LaHfNbN3 (100) (P21/m, monoclinic), d_slab = 5.6 Å
functional: HSE03
density of states within about 0.2 eV of the Fermi level: 0.372 states/eV per atom

Ir3Rh5 (P4/mmm), (110) surface, 5.7 Å film
functional: r2SCAN
density of states within about 0.2 eV of the Fermi level: 1.365 states/eV per atom

Zr2Ta3Ge4 (P21/c), (010) surface, 6.9 Å film
functional: r2SCAN
density of states within about 0.2 eV of the Fermi level: 0.616 states/eV per atom

orthorhombic Ti3Sn (010), d_slab = 5.2 Å
functional: r2SCAN
density of states within about 0.2 eV of the Fermi level: 1.783 states/eV per atom

ScZr4Co5 (110) (P4/mmm, tetragonal), d_slab = 8.9 Å
functional: r2SCAN
density of states within about 0.2 eV of the Fermi level: 0.637 states/eV per atom
spin polarisation near the Fermi level: 7.54 %
largest spin moment on one atom: 1.435 μB

LaTaGe (100) (P4/nmm, tetragonal), d_slab = 8.1 Å
functional: optB88-vdW
density of states within about 0.2 eV of the Fermi level: 0.851 states/eV per atom

MnRuSe2 (P-4m2, tetragonal)
functional: LDA
density of states within about 0.2 eV of the Fermi level: 0.561 states/eV per atom
mean Fermi velocity: 3.253 10⁵ m/s
spin polarisation near the Fermi level: -6.07 %
largest spin moment on one atom: 2.682 μB

MnSnSe4 (C2/m, monoclinic), 2D sheet, layer number N = 1
functional: rVV10
density of states within about 0.2 eV of the Fermi level: 0.235 states/eV per atom
spin polarisation near the Fermi level: -4.73 %
largest spin moment on one atom: 2.924 μB